DFT results

Compound; Symmetry; Case; Theory; Remark; Result
Co₃RuNi₄Si₄; Pm; -; r²SCAN; doubtful: the cells may be in different spin or electronic states, so their differences needn't come from the stated change; DOS near EF (about ±0.4 eV) 0.466 states/eV per atom
CoIrSb₂O₈; P1̄; -0.75% biaxial strain in the (010) plane; DFT-LDA; -; DOS near EF (about ±0.4 eV) 0.487 states/eV per atom
Nb₄Mn₂Ir₄NiPtAl₄; I4̄2m; -; MN15-L; -; DOS near EF (about ±0.4 eV) 0.544 states/eV per atom
Ti2TaNbCo4Al4; Cm; -3% biaxial strain in the (001) plane; mBEEF; -; DOS near EF (about ±0.4 eV) 0.552 states/eV per atom
AgGaSe2; Cm; -; HLE17; -; DOS near EF (about ±0.4 eV) 0.187 states/eV per atom
IrMn; P4/mmm; +1% biaxial strain in the (001) plane; HISS; -; "DOS near EF (about ±0.4 eV) 0.575 states/eV per atom; spin polarisation of the electronic states near the Fermi level -25.23 %; largest local spin magnetic moment μ_spin 4.106 Bohr magnetons"
WTiSSe2Te; P3m1; -; rev-vdW-DF2; -; DOS near EF (about ±0.4 eV) 0.447 states/eV per atom
TiMoGe; Pnma; at 5 GPa; r²SCAN; -; DOS near EF (about ±0.4 eV) 0.486 states/eV per atom
TiPt3S3Te4Se; Cm; +1.6% biaxial strain in the (100) plane; r2SCAN+D3(BJ); -; "DOS near EF (about ±0.4 eV) 0.271 states/eV per atom; energy relative to the unstrained structure 4.772 meV per atom; average in-plane normal stress (+ tensile, − compressive) 2.101 GPa"
La₄OsRhFe₂Si₈; Cm; +1.5% biaxial strain in the (001) plane; HSE; -; DOS near EF (about ±0.4 eV) 0.306 states/eV per atom
SrNi4O8; R-3m; -; r²SCAN; -; "DOS near EF (about ±0.4 eV) 0.385 states/eV per atom; spin polarisation of the electronic states near the Fermi level 14.99 %; largest local spin magnetic moment μ_spin 1.620 Bohr magnetons"
FeCo₃Pd; P1̄; +0.5% uniaxial strain along [010]; GGA-PBEsol; -; "DOS near EF (about ±0.4 eV) 1.055 states/eV per atom; spin polarisation of the electronic states near the Fermi level -56.82 %; largest local spin magnetic moment μ_spin 2.696 Bohr magnetons; energy relative to the unstrained structure 0.207 meV per atom; axial stress under uniaxial loading (tensile positive) 1.135 GPa"